Computed values

## thermal ALD of MoSi2 on Si-terminated hexagonal MoSi2(10-11) from Mo((CH3)3CN)2(N(CH3)2)2, then SiH3N(CH3)2, doses: 10 Pa for 2 s then 100 Pa for 10 s, with 5 s purges
a mean-field microkinetic model on optB88-vdW//rev-vdW-DF2 (worse than guessing on published processes) results
remark: this model missed its lab check; growth from the precursor alone may be false; the model has no sink for the precursor's carbon, so any that stays limits growth; saturation is unsure, as dense layers rebuild the surface; no growth of MoSi2, with solid Si3N4 favoured; that may be false, as this functional puts deposition too far uphill; not yet steady
net per-cycle Mo growth at 300 °C: 0.087 atoms/nm²
net per-cycle Si growth at 300 °C: 0.00 atoms/nm²

## ABC-type thermal ALD of Mo on Mo(110) (A = MoF$_5$, B = NH$_3$, C = H$_2$), doses: 10 Pa for 2 s then 100 Pa for 10 s then 100 Pa for 10 s, with 5 s purges
a mean-field microkinetic model on r²SCAN+rVV10//rev-vdW-DF2 (worse than guessing on published processes) results
remark: this model missed its lab check; self-limited growth, with solid MoN favoured; growth that counts as self-limited may still rise with the dose
net per-cycle Mo growth at 300 °C: 0.32 atoms/nm²

## three-step thermal ALD process for Mo$_2$N with a MoBr$_4$ dose, a NH$_3$ dose and a H$_2$ dose, in that order, on Mo/N-terminated β-Mo$_2$N(001), doses: 10 Pa for 2 s then 100 Pa for 10 s then 100 Pa for 10 s, with 5 s purges
a mean-field microkinetic model on optB88-vdW//rev-vdW-DF2 (worse than guessing on published processes) results
remark: this model missed its lab check; the model lacks some of a nitride's states, so a lack of growth may be false; growth from the precursor alone may be false; saturation is unsure, as dense layers rebuild the surface; unlimited, CVD-like growth from an endless supply of gas, off the film's composition
net per-cycle Mo growth at 400 °C: 0.89 atoms/nm²
net per-cycle N growth at 400 °C: 0.89 atoms/nm²